formula  space group  system  theory  remark  result
LaCdTl  P63/mmc  -  r²SCAN  has imaginary modes; without LO-TO splitting  highest-frequency Γ mode without LO–TO splitting 139 cm⁻¹
Cu3MoO3F3  R3, rhombohedral  -  r²SCAN  -  highest linear electro-optical (Pockels) coefficient 9.04 pm/V; maximum electro-optic figure of merit n³r 264 pm/V; largest electro-optic n³r normalised to the permittivity along the field 15.1 pm/V
CuGaTeSe  R3m  -  r2SCAN+rVV10  -  avg. on-site spring constant k of Cu 93 N/m; avg. on-site spring constant k of Ga 100 N/m; avg. on-site spring constant k of Te 156 N/m; avg. on-site spring constant k of Se 95 N/m
Sr5Cr2N6  C2/c, monoclinic  at T = 300 K  r²SCAN  -  50% thermal conductivity accumulation frequency at 100 nm grain size 71 cm⁻¹; 90% thermal conductivity accumulation frequency at 100 nm grain size 202 cm⁻¹
ordered In0.2Al0.8Sb  Imm2, orthorhombic  -  r2SCAN + SOC  -  ni at 600 K 6.1e+14 cm⁻³; ni at 900 K 5.9e+16 cm⁻³
LuIr2  Fd-3m  -  PBEsol + SOC  -  intraband plasma frequency Ωp 2.3 eV; root mean square electron velocity on the Fermi surface 0.20 ×10⁶ m/s; logarithmic average phonon frequency ω_log 12 meV; ħω̄_2 14 meV; electron-phonon coupling constant λ times mean square phonon energy 99 meV²; phonon energy ħω where cumulative λ(ω) reaches λ/2 11 meV
cobalt gallate  Imma, orthorhombic  at T = 600 K  r2SCAN+U  -  κL along a 12 W/(m K); LTC along the b-axis 12 W/(m K); c-axis phonon thermal conductivity kph 12 W/(m K)
BaLaAgS3  Pnma, orthorhombic  -  r2SCAN+rVV10  without LO-TO splitting  highest-frequency Γ mode without LO–TO splitting 278 cm⁻¹
Ba2ZnN2  I4/mmm, tetragonal  -  r²SCAN  -  wavenumber ν̃ of the most intense IR line 651 cm⁻¹; maximum IR mode intensity 2651 km/mol; total infrared absorption intensity 5167 km/mol; max. polar LO freq. 756 cm⁻¹
NiCoTeO6  P42nm, tetragonal  -  PBEsol+U  signs depend on the cell's orientation  piezoelectric modulus d15 1.4 pC/N; piezoelectric modulus d31 -0.1 pC/N; piezoelectric modulus d33 0.0 pC/N
GaGeS  R-3m  -  HSE06 + SOC  -  ni at 600 K 2.3e+16 cm⁻³; ni at 900 K 3.8e+17 cm⁻³
C4H12CaO10  P-1, triclinic  p-type conduction  r2SCAN + SOC  The holes are so heavy that they may hop rather than move in bands, which the calculation assumes  Seebeck coefficient at 300 K and a carrier concentration of 1e+18 cm⁻³ 699 μV/K; Seebeck coefficient at 300 K and a carrier concentration of 1e+19 cm⁻³ 501 μV/K; Seebeck coefficient at 300 K and a carrier concentration of 1e+20 cm⁻³ 302 μV/K; Seebeck coefficient at 300 K and a carrier concentration of 1e+21 cm⁻³ 99 μV/K
Cu2AlBS4  I-4  holes  r2SCAN + SOC  -  Seebeck coefficient at 900 K and a carrier concentration of 1e+18 cm⁻³ 814 μV/K; Seebeck coefficient at 900 K and a carrier concentration of 1e+19 cm⁻³ 616 μV/K; Seebeck coefficient at 900 K and a carrier concentration of 1e+20 cm⁻³ 418 μV/K; Seebeck coefficient at 900 K and a carrier concentration of 1e+21 cm⁻³ 226 μV/K
ordered Mg0.5Cd0.5O  R3m, rhombohedral  -  r²SCAN  signs depend on the cell's orientation  r22 3.74 pm/V; r51 3.53 pm/V; r13 2.83 pm/V; r33 0.71 pm/V
TiP2S6  Fdd2, orthorhombic  n-type carriers  r2SCAN + SOC  The undoped crystal's own electrons and holes change the coefficient by 10 μV/K or more up to 10¹⁸ per cm³ at 900 K, and the second set's often at heavier doping and lower temperature too. Those values hang on the gap, and on giving electrons and holes the same relaxation time. r2SCAN usually makes a gap too narrow. HSE06 gives these bands a gap of 2.37 eV  peak thermoelectric power factor per relaxation time at 300 K 9.1 ×10¹⁰ W/(m K² s); peak thermoelectric power factor per relaxation time at 600 K 9.4 ×10¹⁰ W/(m K² s); peak thermoelectric power factor per relaxation time at 900 K 8.4 ×10¹⁰ W/(m K² s)
Zr6O11  Pmm2, orthorhombic  -  HSE06 + SOC  -  thermopower of the undoped material at 600 K assuming DOS-proportional scattering 362 μV/K; thermopower of the undoped material at 900 K assuming DOS-proportional scattering 218 μV/K